[HSE06] Cd2S2SeSn in P3m1, Cl on the Se site, 1 in 4: calculated widest gap near the Fermi level = 0.651 eV, calculated gap between filled and empty levels = 0.000 eV